Calculated properties

SrPd<sub>2</sub>Al<sub>2</sub> (space group No. 139) was studied in DFT (r2SCAN), where its average interband ε<sub>2</sub> from 800 to 2500 nm equals 31.8, its mean absorption cross section per unit volume of a small sphere in water at wavelengths from 700 to 1350 nm equals 3.7 μm² per μm³ and its mean absorption cross section per unit volume of a small sphere in water at wavelengths from 400 to 700 nm equals 43.8 μm² per μm³.

LuScW<sub>2</sub>N<sub>6</sub> (space group No. 8) was studied in r2SCAN+rVV10, where its ρ equals 9.86 g/cm3, its E<sub>compound</sub> − E<sub>competing</sub> phases equals 21 meV per atom and its cohesion energy equals 6.64 eV per atom.